Calculated properties

| Crystal | Space group | Functional | Remark | Result |
|---|---|---|---|---|
| YPt4ZnAl2 | #166 | r2SCAN meta-GGA | metallic, and in good metals electrons carry most of the heat | Pugh's ductility index (B/G) 2.50; longitudinal elastic wave velocity (v_l) 4.30 km s⁻¹; sound velocity v_T (shear mode) 2.19 km s⁻¹; v_m 2.46 km s⁻¹; Debye temperature 286 K; minimum lattice thermal conductivity 0.74 W/mK |
| V12Zn3Al | #47 | r2SCAN meta-GGA | - | formation enthalpy -0.1 eV per atom |
| AgWAsO6 | #163 | r²SCAN shifted to the HSE06 gap | - | calculated onset–gap separation (E_onset − E_gap) 0.25 eV; E_onset (direct absorption, α = 10/μm) 3.05 eV; linear absorption coefficient (direct transitions, 589 nm) 1.6 per μm; ideal solar cell efficiency for a 0.5 μm thick absorber with direct absorption only 20.0 % |
| Li6LaPd2 | #123 | r2SCAN meta-GGA | - | imaginary dielectric function ε_2 (interband only) at 3 eV 4.9; imaginary dielectric function ε_2 (interband only) at 5 eV 3.9 |